At the WC level, Hf18BiSi11 (Amm2) shows a density of states within about 0.4 eV of the Fermi energy of 0.647 states/eV per atom.
At the r2SCAN+D3(BJ)-ATM+SOC level, Sr2MgIn7 (P-4m2) shows a density of states within about 0.4 eV of the Fermi energy of 0.266 states/eV per atom.
According to DFT (PBEsol), Y4IrSi7 (Cmcm) (pair in the far arrangement) (remark: doubtful) has a density of states within about 0.4 eV of the Fermi energy of 0.342 states/eV per atom.
According to MS1, Mg substituting for Nb in C15 NbCr2 (Fd-3m) (1 in 8) has a density of states within about 0.4 eV of the Fermi energy of 0.765 states/eV per atom.
According to r2SCAN meta-GGA, Mn4N3 (I4/mmm) has a density of states within about 0.4 eV of the Fermi energy of 0.372 states/eV per atom, a degree of spin polarisation around E_F of 45.86 % and a largest local spin magnetic moment μ_spin of 3.482 μ_B.
According to optPBE-vdW, Ba3LaO4 (Pmn21) has a density of states within about 0.4 eV of the Fermi energy of 0.451 states/eV per atom.
According to r2SCAN+D3(BJ)-ATM+SOC, Cs2HgF5 (P4/mmm) has a density of states within about 0.4 eV of the Fermi energy of 0.436 states/eV per atom.
According to LDA (VWN), PdCu3Ga3 (P63/m) has a density of states within about 0.4 eV of the Fermi energy of 0.280 states/eV per atom.
According to r2SCAN+rVV10, scandium substituting for nickel in Ni2B (I4/mcm) (1-in-16 replacement) has a density of states within about 0.4 eV of the Fermi energy of 0.532 states/eV per atom.
According to r2SCAN meta-GGA, Zr4Ti2Ge3 (Amm2) has a density of states within about 0.4 eV of the Fermi energy of 0.667 states/eV per atom and a Zr2Ge–Ti2Ge mixing energy (P-62m endmembers as reference) of 116.1 meV atom⁻¹.
According to SCAN+rVV10, Mo3Si5C8 (R3m) has a density of states within about 0.4 eV of the Fermi energy of 0.333 states/eV per atom.
According to DFT (PBEsol), a neutral Be-on-Mo antisite in Be12Mo (I4/mmm) (52-atom cell) has a density of states within about 0.4 eV of the Fermi energy of 0.159 states/eV per atom.